With DFT (PBEsol), we obtain for Ge5SSe3SnTe2 [#8] a density of 5.900 g/cm3, an avg. NN distance r_NN of 2.681 angstrom, a unit cell dimension a of 13.72 angstrom, a cell parameter along the b axis of 4.021 angstrom, a cell parameter along the c axis of 11.50 angstrom and a β (conventional cell) of 116.8 deg.
With r2SCAN+D3(BJ), we obtain for Bi4SSeTe4 [#8] a density of 7.504 g/cm3, an avg. NN distance r_NN of 2.972 angstrom, a unit cell dimension a of 20.36 angstrom, a cell parameter along the b axis of 4.294 angstrom, a cell parameter along the c axis of 7.433 angstrom and a β (conventional cell) of 97.05 deg.
With hybrid DFT (HSE06), we obtain for HgMgS3SeZn2 [#8] a density of 4.815 g/cm3, an avg. NN distance r_NN of 2.402 angstrom, a unit cell dimension a of 14.88 angstrom, a cell parameter along the b axis of 4.012 angstrom, a cell parameter along the c axis of 6.925 angstrom and a β (conventional cell) of 117.7 deg.
With hybrid DFT (HSE06), we obtain for AuBa4PSTe [#6] a density of 5.184 g/cm3, an avg. NN distance r_NN of 3.261 angstrom, a unit cell dimension a of 8.199 angstrom, a cell parameter along the b axis of 4.733 angstrom, a cell parameter along the c axis of 15.74 angstrom and a β (conventional cell) of 100.8 deg.
Calculations on ScSiGeTaO8 [I-4m2] with DFT (PBEsol) yield a density of 5.822 g/cm3, an avg. NN distance r_NN of 1.752 angstrom, a unit cell dimension a of 6.551 angstrom, a cell parameter along the c axis of 6.043 angstrom and a mean bond length at the Si site for 4-fold coordination of 1.639 angstrom.
With DFT (r2SCAN), we obtain for the francium potassium chloride Fr2KCl3 [#164] a density of 4.071 g/cm3, an avg. NN distance r_NN of 3.407 angstrom, a unit cell dimension a of 4.809 angstrom, a cell parameter along the c axis of 24.09 angstrom and a mean bond length at the Cl site for 6-fold coordination of 3.433 angstrom.
With DFT (r2SCAN), we obtain for the francium sodium silver sulfide Fr4NaAg3S4 [#12] a density of 5.298 g/cm3, an avg. NN distance r_NN of 2.800 angstrom, a unit cell dimension a of 15.84 angstrom, a cell parameter along the b axis of 7.228 angstrom, a cell parameter along the c axis of 8.836 angstrom and a β (conventional cell) of 122.1 deg.
With DFT (r2SCAN), we obtain for BeHg3S2Te2 [#38] a density of 7.090 g/cm3, an avg. NN distance r_NN of 2.487 angstrom, a unit cell dimension a of 4.191 angstrom, a cell parameter along the b axis of 8.620 angstrom, a cell parameter along the c axis of 12.06 angstrom and a mean bond length at the Te site for 4-fold coordination of 2.713 angstrom.